{"formula": "orthorhombic strontium scandium copper sulfide (SrScCuS3)", "sg": "Cmcm, no. 63", "xc": "AM05", "mean electron mass [m_e]": 0.73}
{"formula": "cubic ordered CsI0.5Br0.5", "sg": "Fm-3m, no. 225", "xc": "WC", "mean electron mass [m_e]": 0.28}
{"formula": "trigonal ordered InSe0.75S0.25", "sg": "P3m1, no. 156", "xc": "DFT-LDA", "remark": "doubtful: the gap is so narrow that the bands may be inverted", "mean electron mass [m_e]": 0.07}
{"formula": "rhombohedral ordered AlAs0.5Sb0.5", "sg": "R3m, no. 160", "case": "+1.6% (0001) biaxial strain, out-of-plane dimension fixed", "xc": "PBE+D3", "mean electron mass [m_e]": 0.08}
{"formula": "Pb2SnTiO6", "sg": "P4/mmm", "xc": "PBEsol+U", "mean electron mass [m_e]": 0.30}
{"formula": "tetragonal strontium hafnium tin oxide (Sr2HfSnO6)", "sg": "I4/m, no. 87", "xc": "DFT (PBE)", "mean electron mass [m_e]": 0.38}
{"formula": "cubic magnesium titanium oxide (MgTiO3)", "sg": "Pm-3m, no. 221", "xc": "PBE+U", "mean electron mass [m_e]": 0.31}
{"formula": "BaCaZr2O6", "sg": "I-42m", "case": "on the lattice of BaSrZr2O6", "xc": "DFT-LDA", "mean electron mass [m_e]": 0.88}
{"formula": "monoclinic ordered MoSe1.25S0.75", "sg": "Cm, no. 8", "case": "+1% [010] uniaxial strain, lateral dimensions fixed", "xc": "GFN1-xTB (tight binding)", "mean electron mass [m_e]": 0.91}
{"formula": "tetragonal ZrOS", "sg": "P4/nmm", "case": "+0.75% biaxial strain in the (001) plane", "xc": "DFT-LDA", "mean electron mass [m_e]": 0.40}
{"formula": "tetragonal ordered Hf0.5Ti0.5O2", "sg": "P-4m2, no. 115", "xc": "DFT (PBEsol)", "remark": "doubtful", "mean electron mass [m_e]": 1.04}
{"formula": "cubic K2SiF6", "sg": "Fm-3m, no. 225", "case": "-0.8% axial strain in the [001] direction", "xc": "BLYP", "mean electron mass [m_e]": 0.55}
{"formula": "monoclinic ordered Sn0.25Ge0.75Se", "sg": "Pm, no. 6", "xc": "DFT-LDA", "mean electron mass [m_e]": 0.17}
{"formula": "Bi3SbTe6", "sg": "Pm", "case": "-2.4% uniaxial strain along [100]", "xc": "rev-vdW-DF2", "remark": "doubtful: the gap is so narrow that the bands may be inverted", "mean electron mass [m_e]": 0.08}
{"formula": "orthorhombic SiSe2", "case": "-0.75% (001) biaxial strain", "xc": "rev-vdW-DF2", "mean electron mass [m_e]": 0.56}
{"formula": "Sr2ZrSnO6", "sg": "P4/mmm", "xc": "r2SCAN meta-GGA", "remark": "doubtful", "mean electron mass [m_e]": 0.38}
{"formula": "cubic zinc-blende AlN", "case": "cell parameters taken from GaN", "xc": "DFT (PBE)", "mean electron mass [m_e]": 0.38}
{"formula": "ScTaO4", "sg": "P-4m2", "xc": "rSCAN", "remark": "doubtful", "mean electron mass [m_e]": 0.72}
{"formula": "SnGeS4", "sg": "P3m1", "xc": "r2SCAN meta-GGA", "mean electron mass [m_e]": 0.40}
{"formula": "rhombohedral lanthanum yttrium aluminum oxide (LaYAl2O6)", "sg": "R32, no. 155", "xc": "DFT-LDA", "mean electron mass [m_e]": 1.29}
{"formula": "Ga2S2Te", "sg": "I41md", "xc": "r2SCAN+D3(BJ)", "mean electron mass [m_e]": 0.40}
{"formula": "Pt3PO4F3", "sg": "R3", "xc": "vdW-DF-cx", "mean electron mass [m_e]": 0.93}
{"formula": "monoclinic indium aluminum selenide (InAlSe3)", "sg": "Cm, no. 8", "xc": "vdW-DF-cx", "mean electron mass [m_e]": 0.36}
{"formula": "LiVO3", "sg": "R-3", "xc": "DFT (PBEsol)", "remark": "doubtful", "mean electron mass [m_e]": 2.24}